DFT results

formula, space group, case, method, remark, result, experimental value
wurtzite ZnS, P63mc, temperature: 300, r2SCAN+rVV10, -, "phonon thermal conductivity κ_ph in the direction where it is highest, from the Boltzmann equation with r2SCAN at room temperature 39.29 W/(m·K); κ_L (avg., isotopically pure, 300 K, r2SCAN-BTE) 42.83 W/(m·K); 4-phonon to total scattering rate ratio for heat-carrying modes (phonon BTE, r2SCAN, 300 K) 22.8 %; cutoff MFP giving half of the total lattice thermal conductivity at room temperature by the BTE with the r2SCAN meta-GGA 360.9 nm; κ_L along a at room temperature (BTE, r2SCAN) 38.17 W/(m·K); lattice thermal cond. κ_latt ∥ b (T = 300 K, r2SCAN, Boltzmann eq.) 38.17 W/(m·K)", "ZnS (wurtzite, P63mc): thermal conductivity = 27 W/(m K) (in the basal plane)"
NiAs-type vanadium monotelluride, "P63/mmc, No. 194", -, r²SCAN, -, bulk modulus K 66 GPa, -
ZnAl3GeN5, "P21, No. 4", -, r²SCAN, without LO-TO splitting, top zone-centre optical mode 888 cm-1, -
Cs2Rb2Se, P-42m, -, PBEsol, -, volume per atom 62.6 Å³ per atom, -